Compound  Symmetry  Case  Functional  Remark  WF [eV]
SnGe3  R-3  (10-10) surface, 9.0 Å film  HSE06  -  4.38
tetragonal Al1 Cu2 Ni1(100) slab  I4/mmm, no. 139  7.0 Å slab  AM05  -  4.24
Ba1 In1 P1  -  (100)-oriented film, thickness ≈ 8 Å, indices referred to the ordered cell, Sr substituted for the outermost Ba  PBEsol  doubtful  3.66
ScCr2Te4  C2/m  (110) surface, 11.3 Å film  r²SCAN  -  4.86
O2 Sn1  -  Sb at the Sn position in a sheet, 1/12 substitution  r²SCAN+D3(BJ)  doubtful  5.14
MoAs2  C2/m  (110) surface, 12.1 Å film  WC  -  4.80
tetragonal Pt2 Sc1 Zn1(110) slab  P4/mmm, no. 123  9.3 Å slab  r²SCAN  -  4.28
Mg5In  Amm2  (100) surface, 4.8 Å film  HSE06  -  3.71
hexagonal Cu1 Pd3(10-10) slab  P6_3/mmc, no. 194  9.3 Å slab  LDA  -  5.43
Hf2C  R-3m  (11-20) surface, 8.1 Å film  mBEEF  -  3.26
tetragonal Mg4 Sc1 Se5(110) slab  I4/mmm, no. 139  10.8 Å slab  HSE06  -  2.70
tetragonal Ni4 Sn6 Y1(001) slab  I-42m, no. 121  9.3 Å slab  LDA  -  4.74